With GGA-PBEsol, we obtain for NaCl-type neodymium monosulfide (under biaxial strain of -1% in the (001) plane) a theoretical energy band gap of 0.00 eV. Experimentally, unstrained NdS (NaCl type, Fm-3m) has a band gap of 0 eV (a metal, no gap).